r2SCAN predicts that TaFe2C (I4/mmm) has a bulk modulus K of 225 GPa.

r2SCAN predicts that Co2NiZnGa2 (P-3m1) has a bulk modulus K of 167 GPa.

r2SCAN predicts that Sc2Pd4GaGe (P4/mmm) has a bulk modulus K of 143 GPa.

r2SCAN gives Hf3C2N (P-3m1) a bulk modulus K of 256 GPa.

r2SCAN gives La4Co2Sn5 (C2/m) a bulk modulus K of 61 GPa.

r2SCAN gives Ca3LaHfTa3O14 (R-3m) a bulk modulus K of 163 GPa.

r²SCAN+rVV10 gives ordered GaTe0.5Se0.5 (Cm) a bulk modulus K of 28 GPa.

r2SCAN gives NiAs-type MgTe (P63/mmc) a bulk modulus K of 50 GPa.

r²SCAN+rVV10 predicts that Fr4SnTe4 (P-43n) has a bulk modulus K of 14 GPa.

r²SCAN+rVV10 gives kesterite Ag2ZnSiS4 a bulk modulus K of 71 GPa.

PBEsol gives CaMn4C3 (P4/mmm) a bulk modulus K of 150 GPa.

PBEsol gives Pa2AlC2 (I4/mmm) a bulk modulus K of 163 GPa.